HSE06-D3(BJ)//r²SCAN+rVV10 with a ωB97M-V cluster correction run on amorphous SiO2 with 4.1 OH per nm², etch step (*O)2SiF2 + HF(g) + MeOH(g) → (*O)SiF3 + *OH + CH3OH(g) (HF breaking the Si-O back bond, with MeOH as the proton's relay; once the site has reacted with 1 HF), at the Si that starts bonded to F at 1.57, F at 1.58, O at 1.60 and O at 1.61 Å, whose 1.61 Å bond breaks, 1.45 nm² cell (remark: r2SCAN+rVV10 missed its lab check on barriers; a higher saddle may lie on the way; one patch of a glass that a learned potential made; one site of one small amorphous model; the surface is metastable, as it has a lower form) finished: E(TS) − E(adsorbed reactants) = 0.55 eV, barrier height relative to the separated reactants = -0.95 eV, Ea,rev (from an intermediate) = 0.23 eV, overall energy barrier (largest increase from any state to a subsequent one, including desorption) = 0.91 eV
rev-vdW-DF2//r²SCAN+rVV10 run on otherwise clean Si(001)-2×1, strained by +3.0% in its plane, reaction SiH2* → SiH* + H* (decomposition of an adsorbed fragment; the group's H moves to a surface Si atom that is two bonds from its site) bridging the two atoms of one dimer (Si and Si), 2.51 nm² cell (remark: r2SCAN+rVV10 missed its lab check on barriers; a bare dimer is flat rather than buckled in some state; on this stretched face a flat dimer may be lower; the path was followed in a higher electronic state) finished: activation energy = 1.07 eV, reverse barrier = 0.84 eV
r²SCAN+rVV10 run on OH-terminated amorphous HfO2 (6.7 OH nm⁻²), reaction O-H* + SnCl4 → O-SnCl3* + HCl, 1.19 nm² cell (remark: this method missed its lab check on barriers; a lower path may exist; one patch of a glass that a learned potential made; the saddle may be that of another motion) finished: ETS − EIS, with the adsorbed state as initial state (IS) = 1.50 eV, TS energy relative to separated reactants = -0.74 eV
RPBE//r²SCAN+rVV10 run on amorphous Al2O3 with 7.2 F per nm², ligand transfer F* + Si(CH3)4 → CH3* + SiF(CH3)3, which hands CH3 to a top Al atom (originally bonded to 2 O and 2 F), 1.11 nm² cell (remark: r2SCAN+rVV10 missed its lab check on barriers; a higher saddle may lie on the way; one patch of a glass that a learned potential made; the surface is metastable, as it has a lower form) finished: forward activation barrier starting from the adsorbed reactant = 1.32 eV, TS energy relative to separated reactants = 1.77 eV, transition-state energy relative to the adsorbed products = 1.11 eV, overall barrier including desorption (largest rise from any state to a later one) = 1.77 eV
r²SCAN+rVV10 run on H-terminated Si0.5Ge0.5(100)-(2×1) with one H per dimer atom, etch step (*Si)2Si(OH)2 + H2O(g) → (*Si)Si(OH)3 + *SiH (H2O breaking the Si-Si back bond; once the site has reacted with 1 H2O), at the Si that starts bonded to O at 1.64, O at 1.65, Si at 2.36 and Si at 2.36 Å, whose 2.36 Å bond breaks, 1.22 nm² cell (remark: this method missed its lab check on barriers; one random arrangement of the alloy) finished: E(TS) − E(adsorbed reactants) = 1.30 eV, barrier height relative to the separated reactants = 0.78 eV, reverse barrier = 1.72 eV
ωB97M-V//r²SCAN+rVV10 run on amorphous Si3N4 with 4.3×10¹⁴ cm⁻² NH2 and 4.3×10¹⁴ cm⁻² NH, reaction N-H* + HfI4 → N-HfI3* + HI, 1.16 nm² cell (remark: r2SCAN+rVV10 missed its lab check on barriers; includes a surface proton's move; its edge-sharing tetrahedra may be unusually reactive; one patch of a glass that a learned potential made; the slab has a lower form) finished: ETS − EIS, with the adsorbed state as initial state (IS) = 1.02 eV
optB88-vdW//r²SCAN+rVV10 run on clean Ru(0001) surface, reaction Ru(PhEt)(Et-chd) → Ru(PhEt)* + Et-chd* (Ru(PhEt)(Et-chd) = (1-ethyl-1,4-cyclohexadiene)(ethylbenzene)ruthenium) at a full inhibitor layer of butylphosphonic acid (bound by BuPO3H2 → PC4H10O3* + ½ H2; 5.7 per nm²), 1.57 nm² cell (remark: not checked against measurements; a surface atom is drawn up, over an unknown barrier; crowded by its periodic images; from a constrained structure, not a true saddle; its electronic state is in doubt; the reference layer relaxed to a lower form) finished: ETS − EIS, with the adsorbed state as initial state (IS) = 7.23 eV
RPBE//r²SCAN+rVV10 run on bare rutile-phase SnO2(110) slab, ligand transfer O* + SO2Cl2 → O-SO2Cl* + Cl*, which hands Cl to a top Sn atom (originally bonded to 5 O), 1.29 nm² cell (remark: not checked against measurements; a higher saddle may lie on the way; sensitive to the slab's thickness; the barrier may be largely the molecule's release from another site) finished: forward activation barrier starting from the adsorbed reactant = 0.96 eV, TS energy relative to separated reactants = 1.06 eV, reverse barrier = 1.99 eV, overall barrier (largest rise from any state to a later one) = 1.06 eV
HSE06-D3(BJ)//r²SCAN+rVV10 with a ωB97M-V cluster correction run on Cl-terminated Ge(001)-(2×1) except at the reaction site, reaction Ge2H6(g) → GeH3* + GeH3* (dissociative adsorption) at the two atoms of one dimer (bare Ge and bare Ge), 2.56 nm² cell (remark: r2SCAN+rVV10 missed its lab check on barriers; a lower path may exist) finished: surface reaction barrier from the adsorbed reactant, E_act = 1.26 eV, transition state energy with respect to the isolated reactants = 0.35 eV, reverse barrier = 2.71 eV
HSE06-D3(BJ)//r²SCAN+rVV10 run on hydroxylated monoclinic ZrO2(-111) with 4.5 bridging OH/nm², reaction O-Hf(C5H5)(NMe2)2* + H2O → O-Hf(C5H5)(NMe2)(OH)* + HNMe2 (co-reactant's ligand exchange; following O-H* + HfCp(NMe2)3 → O-Hf(C5H5)(NMe2)2* + HNMe2; the grafted Hf is bonded to two O of the surface), 1.33 nm² cell (remark: r2SCAN+rVV10 missed its lab check on barriers; a higher saddle may lie on the way; the barrier may be largely the molecule's release from another site) finished: surface reaction barrier from the adsorbed reactant, E_act = 0.97 eV, transition state energy with respect to the isolated reactants = -0.26 eV, energy barrier of the reverse surface reaction, from adsorbed products = 1.08 eV, overall energy barrier including desorption (largest rise from any state to a later one) = 0.97 eV
HSE06-D3(BJ)//r²SCAN+rVV10 run on hydroxylated wurtzite ZnO(0001) with 5.6×10¹⁴ cm⁻² bridging OH groups, reaction O-ZnEt* + N2O → O-Zn(OEt)* + N2 (oxidant's insertion; following O-H* + ZnEt2 → O-ZnEt* + C2H6; the grafted Zn is bonded to one O and one OH of the surface), 1.08 nm² cell (remark: not checked against measurements; a structure isn't fully relaxed; the polar slab has an unscreened field) finished: surface reaction barrier from the adsorbed reactant, E_act = 1.96 eV, transition state energy with respect to the isolated reactants = 1.66 eV, energy barrier of the reverse surface reaction, from adsorbed products = 4.66 eV, overall energy barrier including desorption (largest rise from any state to a later one) = 1.96 eV
optB88-vdW//r²SCAN+rVV10 run on amorphous MoO3 with 4.1 OH per nm² (a model of molybdenum's native oxide), reaction Hf(NMe2)4 → Hf(NMe2)3* + NMe2* (Hf(NMe2)4 = tetrakis(dimethylamido)hafnium) at a full inhibitor layer of acetic acid (bound by AcOH + OH* → C2H3O2* + H2O; 4.1 per nm²), less one molecule per cell,, 1.46 nm² cell (remark: not checked against measurements; from a constrained structure, not a true saddle; its electronic state is in doubt; one patch of a glass that a learned potential made; the reference layer relaxed to a lower form) finished: ETS − EIS, with the adsorbed state as initial state (IS) = 0.29 eV
rev-vdW-DF2//r²SCAN+rVV10 run on pristine TiN(100), reaction RuCp2 → C10H9Ru* + H* (by C-H scission, with the H going to the surface's N; RuCp2 = bis(cyclopentadienyl)ruthenium) at a full inhibitor layer of butylphosphonic acid (bound by BuPO3H2 → PC4H10O3* + ½ H2; 5.6 per nm²), 1.78 nm² cell (remark: not checked against measurements; a surface atom is drawn up, over an unknown barrier; from a constrained structure, not a true saddle; its electronic state is in doubt) finished: ETS − EIS, with the adsorbed state as initial state (IS) = 14.76 eV
RPBE//r²SCAN+rVV10 run on otherwise clean Si(001)-2×1 with one P atom at the nearest like top-layer site not bonded to the site, reaction Cl* + H* → HCl(g) (recombinative desorption) at neighbouring atoms of two dimers in one row (Si-Cl and Si-H), 2.36 nm² cell (remark: r2SCAN+rVV10 missed its lab check on barriers; a lower path may exist; no saddle was found) finished: activation energy = 2.12 eV
RPBE//r²SCAN+rVV10 run on AlN(10-10) fully covered by NH2 on the top Al sites and H on the top N sites, one per site, reaction N-H* + SiH3(NiPr2) → N-SiH3* + HNiPr2 (first ligand exchange), 0.93 nm² cell (remark: r2SCAN+rVV10 missed its lab check on barriers; a higher saddle may lie on the way) finished: surface reaction barrier from the adsorbed reactant, E_act = 1.29 eV, transition state energy with respect to the isolated reactants = 1.68 eV, energy barrier of the reverse surface reaction, from adsorbed products = 1.33 eV, overall energy barrier including desorption (largest rise from any state to a later one) = 1.90 eV